Computed values

tantalum nitride (TaN) (#194), -1.5% (11-20) biaxial strain, out-of-plane dimension fixed / RPBE / electronic density of states near the Fermi level (within about 0.2 eV): 0.161 states/eV per atom / average band velocity magnitude at EF: 4.344 10⁵ m/s
Co3Ti3Ge2Si (#174), (0001) biaxial strain, ε = +2% / DFT (PBE) / electronic density of states near the Fermi level (within about 0.2 eV): 0.911 states/eV per atom
CsCl-type LiAu (Pm-3m) / DFT (PBEsol) / electronic density of states near the Fermi level (within about 0.2 eV): 0.251 states/eV per atom / average band velocity magnitude at EF: 8.818 10⁵ m/s / energy difference ΔE with respect to the P2/m phase: -87.72 meV per atom
Na2Hg (I4/mcm) / DFT (PBE) / electronic density of states near the Fermi level (within about 0.2 eV): 0.441 states/eV per atom
ReMoSSe3 (#156), external pressure of 1 GPa / PBE+D3(BJ) / electronic density of states near the Fermi level (within about 0.2 eV): 0.557 states/eV per atom
fcc Pt, external pressure of 5 GPa / DFT (PBE) / electronic density of states near the Fermi level (within about 0.2 eV): 1.833 states/eV per atom / average band velocity magnitude at EF: 4.148 10⁵ m/s
NiAs-type BiNi / revPBE / electronic density of states near the Fermi level (within about 0.2 eV): 0.691 states/eV per atom / average band velocity magnitude at EF: 5.752 10⁵ m/s
CaZrMn2Co2 intermetallic (#44), (001) biaxial strain, ε = +2% / DFT-LDA / electronic density of states near the Fermi level (within about 0.2 eV): 1.106 states/eV per atom / spin polarisation in the vicinity of the Fermi level: -4.78 % / largest single-site spin moment (m_max): 1.849 μB